## Co2Fe3 (R-3m)
DFT-PBEsol results
mean current spin polarization ⟨P⟩ (e-ph scattering only): 86 %
phonon-limited current spin polarization P, maximized over direction: 87 %
absolute value of the average spin polarisation of the phonon-limited current: 86 %
phonon-limited electrical resistivity at 300 K in the lowest-resistivity direction: 2.36 μΩ cm

## Fe3Ga3Mn2 (Pmmm)
DFT-PBEsol results
mean current spin polarization ⟨P⟩ (e-ph scattering only): 75 %
phonon-limited current spin polarization P, maximized over direction: 83 %
absolute value of the average spin polarisation of the phonon-limited current: 75 %
phonon-limited electrical resistivity at 300 K in the lowest-resistivity direction: 26.06 μΩ cm

## Fe7Ni5 (Cmmm)
DFT-PBEsol results
mean current spin polarization ⟨P⟩ (e-ph scattering only): 98 %
phonon-limited current spin polarization P, maximized over direction: 98 %
absolute value of the average spin polarisation of the phonon-limited current: 98 %
phonon-limited electrical resistivity at 300 K in the lowest-resistivity direction: 3.54 μΩ cm

## FeNi2 (P4/mmm)
DFT-PBEsol results
mean current spin polarization ⟨P⟩ (e-ph scattering only): 92 %
phonon-limited current spin polarization P, maximized over direction: 94 %
absolute value of the average spin polarisation of the phonon-limited current: 92 %
phonon-limited electrical resistivity at 300 K in the lowest-resistivity direction: 2.43 μΩ cm

## MnCo6As4 (P-6m2)
DFT-PBEsol results
mean current spin polarization ⟨P⟩ (e-ph scattering only): 61 %
phonon-limited current spin polarization P, maximized over direction: 64 %
absolute value of the average spin polarisation of the phonon-limited current: 61 %
phonon-limited electrical resistivity at 300 K in the lowest-resistivity direction: 58.70 μΩ cm

## CoFeNi2 (Pmmn)
DFT-PBEsol results
mean current spin polarization ⟨P⟩ (e-ph scattering only): 84 %
phonon-limited current spin polarization P, maximized over direction: 89 %
absolute value of the average spin polarisation of the phonon-limited current: 84 %
phonon-limited electrical resistivity at 300 K in the lowest-resistivity direction: 2.33 μΩ cm

## Mn6AlSi (P4/mmm)
DFT-PBEsol results
mean current spin polarization ⟨P⟩ (e-ph scattering only): 39 %
phonon-limited current spin polarization P, maximized over direction: 81 %
absolute value of the average spin polarisation of the phonon-limited current: 39 %
phonon-limited electrical resistivity at 300 K in the lowest-resistivity direction: 25.05 μΩ cm

## Mn2Co4GeSi (Amm2)
DFT-PBEsol results
mean current spin polarization ⟨P⟩ (e-ph scattering only): 100 %
phonon-limited current spin polarization P, maximized over direction: 100 %
absolute value of the average spin polarisation of the phonon-limited current: 100 %
phonon-limited electrical resistivity at 300 K in the lowest-resistivity direction: 12.66 μΩ cm

## CoFe2Ni8 (C2/m)
DFT-PBEsol results
mean current spin polarization ⟨P⟩ (e-ph scattering only): 96 %
phonon-limited current spin polarization P, maximized over direction: 97 %
absolute value of the average spin polarisation of the phonon-limited current: 96 %
phonon-limited electrical resistivity at 300 K in the lowest-resistivity direction: 2.18 μΩ cm

## Co2B (I4/mcm)
DFT-PBEsol results
mean current spin polarization ⟨P⟩ (e-ph scattering only): 78 %
phonon-limited current spin polarization P, maximized over direction: 84 %
absolute value of the average spin polarisation of the phonon-limited current: 78 %
phonon-limited electrical resistivity at 300 K in the lowest-resistivity direction: 11.40 μΩ cm

## CoNi2 (Cmcm)
DFT-PBEsol results
mean current spin polarization ⟨P⟩ (e-ph scattering only): 92 %
phonon-limited current spin polarization P, maximized over direction: 96 %
absolute value of the average spin polarisation of the phonon-limited current: 92 %
phonon-limited electrical resistivity at 300 K in the lowest-resistivity direction: 2.15 μΩ cm

## Co3Mn (R-3m)
DFT-PBEsol results
mean current spin polarization ⟨P⟩ (e-ph scattering only): 61 %
phonon-limited current spin polarization P, maximized over direction: 64 %
absolute value of the average spin polarisation of the phonon-limited current: 61 %
phonon-limited electrical resistivity at 300 K in the lowest-resistivity direction: 12.37 μΩ cm